| crystal | symmetry | system | theory | remark | formation enthalpy [eV] |
|---|---|---|---|---|---|
| Hf4S2Se5Te | P3m1, #156 | neutral missing sulfur atom (VS) (site 1 of 2), 48-atom host supercell, chemical potentials taken from the elemental phases | MS0 | doubtful: it includes the strain energy of another functional's geometry | 4.43 |